{"formula": "Ag₂PdCl₂F₂", "sg": "Cmce", "xc": "r²SCAN", "valence-band separation Ev1 − Ev2 [eV]": 0.35}
{"formula": "GeSi₂S₆", "sg": "C2/c", "xc": "r²SCAN", "valence-band separation Ev1 − Ev2 [eV]": 0.35}
{"formula": "C₈H₂₀ClLiO₈", "sg": "C2/c", "xc": "r2SCAN+rVV10", "valence-band separation Ev1 − Ev2 [eV]": 0.00}
{"formula": "CaBeSiO₄", "sg": "Cm", "xc": "r²SCAN", "valence-band separation Ev1 − Ev2 [eV]": 0.70}
{"formula": "CsIBr4", "sg": "C2/c", "xc": "r2SCAN+rVV10", "valence-band separation Ev1 − Ev2 [eV]": 0.09}
{"formula": "LaBN2", "sg": "P-1", "xc": "r²SCAN", "valence-band separation Ev1 − Ev2 [eV]": 0.13}
{"formula": "KLiSiAs₂", "sg": "C2/m", "xc": "r²SCAN", "valence-band separation Ev1 − Ev2 [eV]": 0.49}
{"formula": "CsKTl₂I₄", "sg": "P2/m", "xc": "r2SCAN+rVV10", "valence-band separation Ev1 − Ev2 [eV]": 0.26}
{"formula": "C11H10N4O", "sg": "Aea2", "xc": "r2SCAN+rVV10", "valence-band separation Ev1 − Ev2 [eV]": 0.00}
{"formula": "NaLiMoO₄", "sg": "Cmcm", "xc": "r²SCAN", "valence-band separation Ev1 − Ev2 [eV]": 0.00}
{"formula": "Zn2Mo3O8", "sg": "P63mc", "xc": "r2SCAN+U", "valence-band separation Ev1 − Ev2 [eV]": 0.00}
{"formula": "Ba₂Cd₂P₃", "sg": "C2/m", "xc": "r2SCAN+rVV10", "valence-band separation Ev1 − Ev2 [eV]": 0.48}
{"formula": "MgZn₇O₈", "sg": "Cm", "xc": "r²SCAN", "valence-band separation Ev1 − Ev2 [eV]": 0.00}
{"formula": "KBa₂ReO₆", "sg": "P2₁/c", "xc": "r²SCAN", "valence-band separation Ev1 − Ev2 [eV]": 0.00}
{"formula": "Ba₂LaVO₆", "sg": "Fm-3m", "xc": "r²SCAN", "valence-band separation Ev1 − Ev2 [eV]": 0.00}
{"formula": "HfSnO₄", "sg": "Cmmm", "xc": "r²SCAN", "valence-band separation Ev1 − Ev2 [eV]": 0.52}
{"formula": "Y₂Ti₂O₇", "sg": "C2/m", "xc": "r²SCAN", "valence-band separation Ev1 − Ev2 [eV]": 0.18}
{"formula": "Cs₂SrZnCl₆", "sg": "Fm-3m", "xc": "r2SCAN+rVV10", "valence-band separation Ev1 − Ev2 [eV]": 0.00}
{"formula": "TbYAg₂Se₄", "sg": "Cmm2", "xc": "r²SCAN", "valence-band separation Ev1 − Ev2 [eV]": 0.37}
{"formula": "C₈H₁₆F₄O₂Te", "sg": "P-1", "xc": "r2SCAN+rVV10", "valence-band separation Ev1 − Ev2 [eV]": 0.17}
{"formula": "CsTbSiS4", "sg": "P212121", "xc": "r2SCAN+rVV10", "valence-band separation Ev1 − Ev2 [eV]": 0.00}
{"formula": "C₁₄H₁₇ClN₂OS₂", "sg": "P-1", "xc": "r2SCAN+rVV10", "valence-band separation Ev1 − Ev2 [eV]": 0.19}
{"formula": "TcP3", "sg": "Pnma", "xc": "r²SCAN", "valence-band separation Ev1 − Ev2 [eV]": 0.00}
{"formula": "Ag3SbTe3", "sg": "R-3", "xc": "r2SCAN+rVV10", "valence-band separation Ev1 − Ev2 [eV]": 0.21}